First-principles data

At the r2SCAN with semicore states level, an O atom (bonded to 1 In, 1 Ga and 1 Zn at 1.79 to 2.10 Å) in amorphous indium gallium zinc oxide with an atomic ratio of In:Ga:Zn = 1:3:6 (defect-free quenched configuration #7) (remark: such values missed their lab check; a learned potential made the glass) shows a ¹⁷O quadrupolar coupling constant C_Q of 4.91 MHz.
According to LAK on r2SCAN geometries, an O atom (bonded to 2 In and 1 Ga; 2.45 Å from the defect) (the lower in coupling of 2 such) at interstitial H (charge -1; as H on metal; nearest metals Ga at 1.6 Å, In at 2.1 Å, Ga at 3.0 Å, Ga at 3.1 Å and Ga at 3.4 Å) in amorphous indium gallium oxide with an atomic In:Ga ratio of 2:1 (remark: such values missed their lab check; a learned potential made the glass; usually not the lowest form at this charge) has a ¹⁷O quadrupolar coupling constant C_Q of 4.54 MHz.
At the LAK on r2SCAN geometries level, an O atom (bonded to 3 In at 2.07 to 2.19 Å) in amorphous indium gallium oxide with an atomic In:Ga ratio of 3:1 (defect-free quenched configuration #8) (remark: such values missed their lab check; a learned potential made the glass) shows a ¹⁷O quadrupolar coupling constant C_Q of 4.42 MHz.
According to r2SCAN, an O atom (bonded to 3 Ga; 3.19 Å from the defect) at interstitial H (charge +1; as a hydroxyl; nearest metals Ga at 2.3 Å, Ga at 2.5 Å, Ga at 2.6 Å, Ga at 2.7 Å and Ga at 2.9 Å) in amorphous In-Ga oxide (In:Ga = 1:5) (remark: such values missed their lab check; a learned potential made the glass) has a ¹⁷O quadrupolar coupling constant C_Q of 5.07 MHz and an asymmetry parameter of the nuclear quadrupole interaction of 0.46.
At the HSE06 on r2SCAN geometries level, an O atom (bonded to 2 Ga and 1 Zn; 3.85 Å from the defect) at an O vacancy with one H 2.6 Å away (charge -1; as H on metal; the missing O was bonded to 4 Zn; the metals nearest to the vacant site are Zn at 1.5 Å, Zn at 1.6 Å, Zn at 1.8 Å, Zn at 2.1 Å and Zn at 3.5 Å) in amorphous Ga-Zn oxide (Ga:Zn = 1:2) (remark: such values missed their lab check; a learned potential made the glass; metals trap two of the electrons, and in HSE06 such forms are almost never as stable as charge +1) shows a ¹⁷O quadrupolar coupling constant C_Q of 5.40 MHz.
At the LAK on r2SCAN geometries level, an O atom (bonded to 3 Ga; 3.85 Å from the defect) at an O vacancy holding two H (charge +2; as one H on metal and a hydroxyl; the missing O was bonded to 3 Ga; nearest metals Ga at 1.8 Å, Ga at 1.9 Å, Ga at 2.3 Å, Ga at 3.0 Å and Ga at 3.7 Å) in amorphous Ga2O3 (remark: such values missed their lab check; a learned potential made the glass) shows a ¹⁷O quadrupolar coupling constant C_Q of 4.42 MHz.
At the HSE06 on r2SCAN geometries level, an O atom (bonded to 4 Zn; 3.16 Å from the defect) at an O vacancy holding two H (charge +2; as one H on metal and a hydroxyl; the missing O was bonded to 1 Ga and 3 Zn; nearest metals Ga at 1.8 Å, Zn at 1.9 Å, Zn at 2.5 Å, Ga at 3.2 Å and Zn at 3.2 Å) in amorphous gallium zinc oxide with an atomic Ga:Zn ratio of 1:5 (remark: such values missed their lab check; a learned potential made the glass) shows a ¹⁷O quadrupolar coupling constant C_Q of 1.99 MHz.
At the r2SCAN level, an O atom (bonded to 3 Ga; 3.28 Å from the defect) at an O vacancy (charge +2; the missing O was bonded to 3 Ga; nearest metals Ga at 2.0 Å, Ga at 2.5 Å, Ga at 3.1 Å, Ga at 3.5 Å and Ga at 3.5 Å) in amorphous gallium zinc oxide with an atomic Ga:Zn ratio of 2:1 (remark: such values missed their lab check; a learned potential made the glass) shows a ¹⁷O quadrupolar coupling constant C_Q of 4.76 MHz and an asymmetry parameter of the nuclear quadrupole interaction of 0.80.
At the HSE06 on r2SCAN geometries level, an O atom (bonded to 1 In and 2 Ga; 3.25 Å from the defect) at an O vacancy with one H 3.9 Å away (charge -1; as H on metal; the missing O was bonded to 2 In and 1 Ga; the metals nearest to the vacant site are In at 1.6 Å, In at 2.0 Å, In at 2.9 Å, In at 3.5 Å and Ga at 3.5 Å) in reduced-density amorphous InGaZnO4 (ρ = 5.24 g cm⁻³) (remark: such values missed their lab check; a learned potential made the glass; metals trap two of the electrons, and in HSE06 such forms are almost never as stable as charge +1) shows a ¹⁷O quadrupolar coupling constant C_Q of 5.54 MHz.
At the LAK on r2SCAN geometries level, an O atom (bonded to 1 In, 1 Ga and 2 Zn; 2.67 Å from the defect) at interstitial H (charge -1; as H on metal; nearest metals Ga at 1.6 Å, In at 2.3 Å, Zn at 2.7 Å, In at 2.8 Å and In at 3.3 Å) in amorphous In-Ga-Zn oxide (In:Ga:Zn = 3:2:1) (remark: such values missed their lab check; a learned potential made the glass; usually not the lowest form at this charge) shows a ¹⁷O quadrupolar coupling constant C_Q of -1.67 MHz.
According to LAK on r2SCAN geometries, an O atom (bonded to 2 In and 1 Zn; 3.27 Å from the defect) at two interstitial H from a split H2 (charge 0; as one H on metal and a hydroxyl; the metals nearest to either H are In at 1.8 Å, Zn at 2.3 Å, Zn at 2.4 Å, In at 2.8 Å and In at 2.8 Å) in amorphous indium zinc oxide with an atomic In:Zn ratio of 5:1 (remark: such values missed their lab check; a learned potential made the glass) has a ¹⁷O quadrupolar coupling constant C_Q of 3.08 MHz.
According to LAK on r2SCAN geometries, an O atom (bonded to 2 In and 1 Ga; to 3 In without the defect; 2.54 Å from the defect) at an O vacancy holding one H (charge -1; as H on metal; the missing O was bonded to 1 In and 2 Ga; nearest metals Ga at 1.9 Å, Ga at 1.9 Å, Zn at 3.0 Å, Ga at 3.1 Å and Ga at 3.2 Å) in amorphous In-Ga-Zn oxide (In:Ga:Zn = 1:2:1) (remark: such values missed their lab check; a learned potential made the glass; it may ionize in a larger cell; metals trap two of the electrons, and in HSE06 such forms are almost never as stable as charge +1; includes a lasting rearrangement of the glass) has a ¹⁷O quadrupolar coupling constant C_Q of -5.52 MHz.